Calculated properties

hafnium carbide Hf2C (R-3m) by r²SCAN => modulus of elasticity in shear 56.5 GPa, tensile modulus 150 GPa, Poisson's coefficient ν 0.32, volumetric mass density 12.5 g/cm3, bulk modulus B 141 GPa, elastic anisotropy index Aᵁ 5.7
Mg3Ag4 intermetallic (I4/mmm) by r²SCAN => modulus of elasticity in shear 27.8 GPa, tensile modulus 74.1 GPa, Poisson's coefficient ν 0.33, volumetric mass density 6.69 g/cm3, bulk modulus B 74.3 GPa, elastic anisotropy index Aᵁ 4.6
Ba2CoTeO6 (Fm-3m) by r2SCAN+U => modulus of elasticity in shear 67.0 GPa, tensile modulus 172 GPa, Poisson's coefficient ν 0.28, volumetric mass density 6.82 g/cm3, bulk modulus B 132 GPa, elastic anisotropy index Aᵁ 0.71
YPt2Al4 intermetallic (Pnma) by r²SCAN => modulus of elasticity in shear 55.8 GPa, tensile modulus 146 GPa, Poisson's coefficient ν 0.31, volumetric mass density 8.04 g/cm3, bulk modulus B 128 GPa, elastic anisotropy index Aᵁ 0.44